Computed values

compound, case, functional, remark, "electron affinity (from the bulk band edge, polarization's positive face) [eV]", "electron affinity (from the bulk band edge, polarization's negative face) [eV]"
"freestanding (111)-oriented ZrO2 thin film 8 cation layers thick, cut from the ferroelectric orthorhombic Pca2_1 phase", "c as the polar axis, unpassivated", one-shot HSE06 on r2SCAN+rVV10 orbitals and geometries, not checked against measurements; the k-mesh can miss a band edge, 1.28, 3.84